Calculated properties

interstitial B atom just below the stepped (211) surface of iridium, 1.4 B atoms/nm², lowest-energy site 2.15–4.3 Å below the surface by rev-vdW-DF2 -> max. host atom displacement 0.20 Å, lattice distortion energy of the host 1.02 eV
F at a subsurface interstitial site of the Al/Rh-terminated RhAl(110) surface, F coverage 10.6 atoms/nm² (8 per cell), most weakly bound atom at its most stable site 2.15–4.3 Å below the surface, the rest staying adsorbed by rev-vdW-DF2 (remark: the layer reconstructs the surface, and other reconstructions may be lower; metastable, as a structure with a displaced host atom lies over 1 eV lower) -> max. host atom displacement (combined effect of all F in the cell) 1.88 Å, host-lattice strain energy per cell due to all F atoms 7.13 eV
saddle point for N diffusing into the Si-terminated tetragonal WSi2(112) surface, Γ_N = 4.8 nm⁻² (4 atoms per cell), only the most weakly bound adatom displaced, between the most stable site 0–2.15 Å deep and the most stable site 2.15–4.3 Å deep by rev-vdW-DF2 -> max. host atom displacement (combined effect of all N in the cell) 0.33 Å, host-lattice strain energy per cell due to all N atoms 2.17 eV
the transition state for diffusion of H into the Al-terminated Al3Ti(110) surface, the most weakly bound atom of an adsorbed layer of 10.0 H atoms/nm² (7 per cell), with the others left on the surface, between its most stable site up to 2.15 Å deep and that 2.15 to 5 Å deep by rev-vdW-DF2 -> max. host atom displacement (combined effect of all H in the cell) 0.33 Å, host-lattice strain energy per cell due to all H atoms 0.74 eV
P penetration TS at Al3Sc(111) (Al/Sc-terminated), P areal density 1.1 nm⁻², path endpoints: lowest-energy sites on the surface and up to 2.15 Å below it by rev-vdW-DF2 (remark: the saddle leads to a state with a displaced host atom) -> max. host atom displacement 0.92 Å, lattice distortion energy of the host 1.71 eV
surface-bound atomic oxygen on ruthenium (10-11), most favorable site of the most weakly adsorbed atom at a surface coverage of 4.5 O atoms per nm² (3 per supercell), the rest left on the surface by rev-vdW-DF2 -> max. host atom displacement (combined effect of all O in the cell) 0.09 Å, host-lattice strain energy per cell due to all O atoms 0.24 eV
Al-terminated θ-CuAl2(001) with subsurface interstitial N, N coverage 9.6 atoms/nm² (7 per cell), most weakly bound atom at its most stable site 2.15–5 Å below the surface, the rest staying adsorbed by rev-vdW-DF2 (remark: the layer reconstructs the surface, and other reconstructions may be lower; a whole plane shifted sideways, so it may depend on the slab's size; metastable, as a structure with another adatom moved lies lower) -> max. host atom displacement (combined effect of all N in the cell) 1.40 Å, host-lattice strain energy per cell due to all N atoms 3.36 eV
interstitial H atom beneath the Cu(100) surface, H coverage 15.4 atoms/nm² (9 per cell), most weakly bound atom at its most stable site 2.15–4.3 Å below the surface, the rest staying adsorbed by rev-vdW-DF2 (remark: metastable, as a structure with another adatom moved lies lower) -> max. host atom displacement (combined effect of all H in the cell) 0.21 Å, host-lattice strain energy per cell due to all H atoms 0.49 eV